DFT results

| Formula | Space group | Functional | Magnetic moment [μB/atom] |
|---|---|---|---|
| VIn4 | Im-3m | LDA | 0.08 |
| MgSc2Co | P4/mmm | r²SCAN | 0.26 |